Computed values

r2SCAN+rVV10 predicts that a freestanding (001)-oriented ZrO2 thin film 12 cation layers thick, cut from the ferroelectric orthorhombic Pca2_1 phase (P ∥ c, 1×2 cell, 1 O²⁻ moved (P− face → P+ face) per 53 Å²) (remark: not checked against measurements) has a mean cation Bader charge QB in cation layer 1 from the positively polarised surface of 2.59 e, a mean cation Bader charge QB in cation layer 2 from the positively polarised surface of 2.67 e, a mean cation Bader charge QB in cation layer 3 from the positively polarised surface of 2.68 e, a mean cation Bader charge QB in cation layer 4 from the positively polarised surface of 2.68 e, a mean cation Bader charge QB in cation layer 5 from the positively polarised surface of 2.68 e and a mean cation Bader charge QB in cation layer 6 from the positively polarised surface of 2.68 e.
r2SCAN+rVV10 predicts that an m-HfO2 (111) slab in vacuum (P21/c, 5 cation layers) (4 H2O(ads) per side per cell, cell area 49 Å²) (remark: not checked against measurements) has a cation Bader charge averaged over cation layer 1 on both sides (layer 1 = outermost) of 2.66 e, a cation Bader charge averaged over cation layer 2 on both sides (layer 1 = outermost) of 2.65 e and a cation Bader charge averaged over cation layer 3 on both sides (layer 1 = outermost) of 2.65 e.
r2SCAN+rVV10 predicts that a free-standing (201) film of 8 cation layers cut from antipolar orthorhombic (Pbca) Hf0.5Zr0.5O2 (indexed on a 10.0 × 5.2 × 5.1 Å cell, Hf and Zr in alternate planes, bare) (remark: not checked against measurements) has a cation Bader charge averaged over cation layer 1 on both sides (layer 1 = outermost) of 2.59 e, a cation Bader charge averaged over cation layer 2 on both sides (layer 1 = outermost) of 2.65 e, a cation Bader charge averaged over cation layer 3 on both sides (layer 1 = outermost) of 2.67 e and a cation Bader charge averaged over cation layer 4 on both sides (layer 1 = outermost) of 2.67 e.
r2SCAN+rVV10 predicts that a free-standing brookite TiO2(001) slab with 6 cation layers (indexed with a = 9.2 Å, b = 5.4 Å, c = 5.1 Å, coverage of 7 H2O per 50 Å² on each surface) (remark: not checked against measurements) has a cation Bader charge averaged over cation layer 1 on both sides (layer 1 = outermost) of 2.35 e, a cation Bader charge averaged over cation layer 2 on both sides (layer 1 = outermost) of 2.35 e and a cation Bader charge averaged over cation layer 3 on both sides (layer 1 = outermost) of 2.35 e.